Computed values

- ordered Ge₂.₅Si₀.₅C(112̄0) slab [P3m1], 9.0 Å thick: PBEsol calculated band gap 0.17 eV
- Al₇CuLa₂ [P4mm]: WC density of states within about 0.4 eV of the Fermi level 0.396 states/eV per atom
- Zr₂HfN₃ [I4/mmm]: PBE density of states within about 0.4 eV of the Fermi level 0.312 states/eV per atom
- NiPtCu₄Fe₂ [Amm2]: EAM (force field) volume 11.7 Å³/atom